Calculated properties

Compound  System  Theory  Remark  Result
otherwise H-covered Si(001)-2×1 with rebonded SB steps  reaction AsH2C(CH3)3(g) → AsHC(CH3)3* + H* (dissociative adsorption) at the two atoms of the upper terrace's last dimer (bare Si and bare Si), 4.73 nm² cell  HSE06-D3(BJ)//r2SCAN+rVV10 with a ωB97M-V cluster correction  r2SCAN+rVV10 missed its lab check on barriers  activation barrier (from the adsorbed state) 0.76 eV; transition-state energy (relative to the separated reactants) -0.55 eV; reverse barrier 2.19 eV
amorphous SiO2 with a surface OH concentration of 4.1 per nm²  reaction O-H* + O-MoOCl3* → (O)2MoOCl2* + HCl (later ligand exchange; following O-H* + MoOCl4 → O-MoOCl3* + HCl; the grafted Mo is bonded to one O and one OH of the surface), periodic surface cell, 1.45 nm²  r2SCAN+rVV10  this method missed its lab check on barriers; one patch of a glass that a learned potential made  activation barrier 1.11 eV; reverse barrier (from the adsorbed products) 0.70 eV